Computed values

crystal & symmetry & case & theory & remark & thermoelectric power at 900 K and a carrier density of 1e+18 cm⁻³ [uV/K] & thermoelectric power at 900 K and a carrier density of 1e+19 cm⁻³ [uV/K] \\
\hline
HfAl₄C₄ & P3̄m1 & hole carriers & r2SCAN with spin–orbit coupling & The undoped crystal's own electrons and holes change the coefficient by 10 μV/K or more up to 10²¹ per cm³ at 300 K, up to 10²¹ at 600 K and up to 10²¹ at 900 K, and the second set's often at heavier doping and lower temperature too. Those values, of which some even have their sign reversed, hang on the overlap, and on giving electrons and holes the same relaxation time. r2SCAN can close a real gap & -1 & -1 \\
15R-zinc sulphide & - & electrons as charge carriers & HSE06 with spin–orbit coupling & - & -434 & -242 \\